r2SCAN+rVV10 predicts that a free-standing (11-20) film of 10 cation layers cut from wurtzite (P63mc) AlN (at -2% biaxial strain, bare) (remark: not checked against measurements) has a σxx of the identically strained bulk (x ∥ 4.87 Å in-plane lattice vector, tensile > 0) of -8.44 GPa, a bulk in-plane stress normal to the 4.87 Å cell axis at the film's strain (negative if compressive) of -8.55 GPa, a magnitude of the in-plane shear stress along the 4.87 Å cell edge in the bulk crystal at the same strain of 0.00 GPa, a surface stress σs parallel to the 4.87 Å side of the cell (+ tensile, − compressive) of 0.17 N/m, a surface stress in the in-plane direction orthogonal to the 4.87 Å edge of the surface cell (positive values tensile) of 0.26 N/m and an absolute off-diagonal component of the surface stress tensor, with one axis along the 4.87 Å cell edge of 0.00 N/m.